Task: estimate the SCAN result for trigonal Al3As2Sb in P3m1.
Answer: softest optical mode frequency at q = 0 (negative if unstable) 54.21 1/cm